DFT results

Formula, Case, Functional, Remark, Mixing energy relative to isostructural HfSnS2Se2 and HfSnTe2Se2 sheets [meV per atom]
Hf2Sn2Te3SSe4, ultrathin sheet, GGA-PBEsol, doubtful: it includes the strain energy of another functional's geometry, 2.867